Computed values

compound	symmetry	method	energy of formation [eV/atom]
TaNi2Si2	I4/mmm, #139	BLYP	-0.3
GeTiO4	Cmmm	RPA@r2SCAN	-2.5